Calculated properties

r2SCAN predicts that Sc2MnRh5B2 (scandium manganese rhodium boride) [P4/mbm] has a shortest Rh–B bond length of 2.17 Å, a shortest Mn–Rh bond length of 2.63 Å and a shortest Sc–B bond length of 2.63 Å.